Simulation summary

We ran GGA-PBEsol on hexagonal FeO (ferrous oxide) (P63mc) (at the lattice parameters of CoO) (remark: doubtful) and found that its total magnetic moment per atom is 1.5 μ_B/atom.
We ran GGA-PBEsol on tetragonal MnAu7 (I4/mmm) and found that its total magnetic moment per atom is 0.0 μ_B/atom.
We ran MS-B86bl on rhombohedral Ce2Zn17 (R-3m) and found that its total magnetic moment per atom is 0.1 μ_B/atom.
We ran GGA-PBEsol on MnFe2Al3 (Cmmm) (on the lattice of MnFe2Ga3) and found that its total magnetic moment per atom is 0.9 μ_B/atom.
We ran GGA-PBEsol on trigonal LaCeCu2Si2 (P-3m1) and found that its total magnetic moment per atom is 0.1 μ_B/atom.
We ran GGA-PBEsol on monoclinic AuCrTe2 (Cm) (remark: not the ground state) and found that its total magnetic moment per atom is 0.0 μ_B/atom.
When rhombohedral Cr2InTaO6 (R3) is calculated with GGA-PBEsol, the total magnetic moment per atom is 0.2 μ_B/atom.
We ran DSH on CrGaB2O6 (R-3) (spins parallel) and found that its total magnetic moment per atom is 0.3 μ_B/atom.
When triclinic C4H24Cl2N8NiO8S4 (P-1) is calculated with DFT-LDA, the total magnetic moment per atom is 0.0 μ_B/atom.
When rhombohedral Mn2Sb3 (R-3c) is calculated with GGA-PBEsol, the total magnetic moment per atom is 0.6 μ_B/atom.
We ran r2SCAN meta-GGA on tetragonal BeMn3Te4 (P-4m2) (ε_[110] = +1.5%, uniaxial) and found that its total magnetic moment per atom is 0.0 μ_B/atom.
When tetragonal Sc5Co4Ga (P4/mmm) (ε_[100] = +0.8%, uniaxial) is calculated with GGA-PBEsol, the total magnetic moment per atom is 0.0 μ_B/atom.
We ran HISS on cubic MoRu (Pm-3m) and found that its total magnetic moment per atom is 0.9 μ_B/atom.
When orthorhombic Fe5Pt4Ni (Pmmm) ((001) biaxial strain, ε∥ = +3.6%, ε⊥ = 0) is calculated with r2SCAN meta-GGA, the total magnetic moment per atom is 1.8 μ_B/atom.
When ReTe2Cl12 (P-1) (+2.4% uniaxial strain along [001], other dimensions held) is calculated with HSE06 hybrid DFT, the total magnetic moment per atom is 0.2 μ_B/atom.
We ran r2SCAN meta-GGA on tetragonal MnFe2Pt2Ni (P4/mmm) (remark: not the ground state) and found that its total magnetic moment per atom is 2.0 μ_B/atom.
We ran optB88-vdW on Ru2CoSi (F-43m) (on the lattice of Fe2CoSi) and found that its total magnetic moment per atom is 0.4 μ_B/atom.
We ran vdW-DF-cx on CrAs2 (Pnnm) (spins up-down-up-down) and found that its total magnetic moment per atom is 0.0 μ_B/atom.
We ran OFR2 on RbIrSbO6 (P312) and found that its total magnetic moment per atom is 0.3 μ_B/atom.
When tetragonal Nd2FeIrO6 (P4/mmm) is calculated with GGA-PBEsol, the total magnetic moment per atom is 1.0 μ_B/atom.
We ran HSE06 hybrid DFT on tetragonal MnNi2In3 (P4/mmm) and found that its total magnetic moment per atom is 0.0 μ_B/atom.
We ran r2SCAN meta-GGA on orthorhombic MnFeGe (Pmmn) (at a pressure of 2 GPa) and found that its total magnetic moment per atom is 1.8 μ_B/atom.
When rhombohedral SmInTeSe (R3m) is calculated with GGA-PBEsol, the total magnetic moment per atom is 1.4 μ_B/atom.
When SrMnSO6 (P312) is calculated with TM, the total magnetic moment per atom is 0.3 μ_B/atom.
When tetragonal Ti4Mn3Pd (P4/mmm) (+1.6% [110] uniaxial strain, lateral dimensions fixed) is calculated with GGA-PBEsol, the total magnetic moment per atom is 0.1 μ_B/atom.
When cubic BaSrCrSnO6 (F-43m) ((001) plane strained biaxially by -3%) is calculated with HSE06 hybrid DFT, the total magnetic moment per atom is 0.2 μ_B/atom.
When D03 trimanganese silicide (ε_[111] = -1%, uniaxial) is calculated with GGA-PBEsol (remark: doubtful), the total magnetic moment per atom is 0.3 μ_B/atom.
We ran r2SCAN meta-GGA on Co3AsO8 (R-3m) (at 20 GPa) and found that its total magnetic moment per atom is 0.2 μ_B/atom.
When tetragonal KCo2S2 (I4/mmm) is calculated with GGA-PBEsol (remark: doubtful: it relaxed to a cell whose proportions differ from the given one's by over 8%), the total magnetic moment per atom is 0.3 μ_B/atom.
When Sr2IrO4 (P4/mmm) (-1% biaxial strain in the (100) plane) is calculated with GGA-PBEsol, the total magnetic moment per atom is 0.0 μ_B/atom. When unstrained Sr2IrO4 (I41/acd) is measured, the saturation moment per atom is 0.02 μB (weak ferromagnetic net moment from canted spins).
When orthorhombic KUCuS3 (Cmcm) (+1.5% [001] uniaxial strain, lateral dimensions fixed) is calculated with BEEF-vdW, the total magnetic moment per atom is 0.3 μ_B/atom.
We ran DFT-LDA on tetragonal Mn2AgSnTe4 (I-42m) (at the lattice parameters of Mn2AgSnSe4) and found that its total magnetic moment per atom is 0.0 μ_B/atom.